Simulation summary

Calculations on P substituting for Si at the (131) twin boundary in C54 TiSi2 (substituting for Si 3.2 Å from the boundary plane, one solute atom per 0.73 nm², with a the shortest axis and c the longest) with r2SCAN meta-GGA (remark: not checked against measurements) yield a segregation energy from a substitutional site in bulk TiSi2 (negative if bound) of 0.12 eV.
With r2SCAN meta-GGA, we obtain for Mn occupying an interfacial Ti site in the coherent C54 TiSi₂(001)/O-terminated α-quartz SiO₂(0001) heterostructure (substituting on the most open Ti site, one solute atom per 0.59 nm², matched at 1:1 surface cells, rotated by 0.1°, SiO2 strained by -2.9% and -3.4%, with a the shortest axis and c the longest) (remark: not checked against measurements; an idealized interface, with no sites tried inside the SiO2) a segregation energy from a substitutional site in bulk TiSi2 (negative if bound) of -0.40 eV.